{"formula": "Mo2S3Se", "sg": "P3m1", "case": "neutral S-on-Mo antisite (next to 6 S), 24-atom cell", "xc": "PBE+D3(BJ)", "remark": "doubtful: the moment doesn't fit the electron count, so bands are partly filled on this k-mesh", "computed energy gap between occupied and unoccupied states [eV]": 0.000}
{"formula": "Mo4S4SeTe3", "sg": "P3m1", "case": "V substituting for Mo (next to 6 S), 8.33% V", "xc": "LDA", "computed energy gap between occupied and unoccupied states [eV]": 0.000}
{"formula": "Si2CO6", "sg": "C2", "case": "neutral H interstitial, 36-atom cell", "xc": "HSE06@PBE", "computed energy gap between occupied and unoccupied states [eV]": 3.606, "net spin magnetization integrated over the cell [μB]": 1, "largest local magnetic moment (spin contribution) [μB]": 0.280}
{"formula": "SiGe15", "sg": "P3m1, no. 156", "case": "point defect V_Ge^{0} (site 12 of 15), supercell size: 48 atoms", "xc": "LAK", "remark": "doubtful: the moment doesn't fit the electron count, so bands are partly filled on this k-mesh", "computed energy gap between occupied and unoccupied states [eV]": 0.000}
{"formula": "Ba2BiTaO6", "sg": "Pm", "case": "neutral O interstitial, 30-atom cell", "xc": "HSE06@PBE", "computed energy gap between occupied and unoccupied states [eV]": 1.734}
{"formula": "Nb2TaP3", "sg": "Fdd2, no. 43", "case": "point defect Zr_Ta, 16.7% Zr doping", "xc": "r²SCAN", "computed energy gap between occupied and unoccupied states [eV]": 0.000}
{"formula": "Si2GeO6", "sg": "C2", "case": "neutral Si vacancy, 36-atom cell", "xc": "HSE", "computed energy gap between occupied and unoccupied states [eV]": 2.753, "net spin magnetization integrated over the cell [μB]": 4, "largest local magnetic moment (spin contribution) [μB]": 0.842}
{"formula": "half-Heusler BiCoZr", "case": "point defect Zr_Co^{0}, supercell size: 24 atoms", "xc": "GGA-PBE", "computed energy gap between occupied and unoccupied states [eV]": 0.000}
{"formula": "Mo4Se3S5", "sg": "Cm, no. 8", "case": "point defect V_Mo^{0} (site 1 of 4), supercell size: 24 atoms", "xc": "LDA", "computed energy gap between occupied and unoccupied states [eV]": 0.070}
{"formula": "GeS (germanium(II) sulfide)", "sg": "R3m, no. 160", "case": "point defect H_i^{0}, supercell size: 32 atoms", "xc": "optB86b-vdW", "computed energy gap between occupied and unoccupied states [eV]": 0.000}
{"formula": "B20 CoSi", "sg": "P213", "case": "neutral H interstitial, 32-atom cell", "xc": "r²SCAN", "computed energy gap between occupied and unoccupied states [eV]": 0.000}
{"formula": "Bi4Se3Te3", "sg": "Cm, no. 8", "case": "point defect V_Se^{0} (site 1 of 3), supercell size: 30 atoms", "xc": "optB88-vdW", "computed energy gap between occupied and unoccupied states [eV]": 0.104}
{"formula": "In5As2Sb3", "sg": "Cm, no. 8", "case": "point defect V_Sb^{0} (site 1 of 3), supercell size: 30 atoms", "xc": "BLYP", "computed energy gap between occupied and unoccupied states [eV]": 0.000}
{"formula": "AlPO4 (aluminum orthophosphate)", "sg": "I-4, no. 82", "case": "point defect V_P^{0}, biaxially strained by -1% in the (001) plane, cell of 48 atoms", "xc": "HSE06@PBE", "computed energy gap between occupied and unoccupied states [eV]": 3.028, "net spin magnetization integrated over the cell [μB]": 5, "largest local magnetic moment (spin contribution) [μB]": 0.754}
{"formula": "gamma-phosphorus(V) nitride", "case": "point defect Si_P (5-fold site), 1-in-12 replacement", "xc": "GGA-PBE", "computed energy gap between occupied and unoccupied states [eV]": 0.000}
{"formula": "AlGa2Sb3", "sg": "Pm, no. 6", "case": "point defect Sn_Ga (site 2 of 4), 1-in-8 replacement", "xc": "GGA-PBEsol", "computed energy gap between occupied and unoccupied states [eV]": 0.000}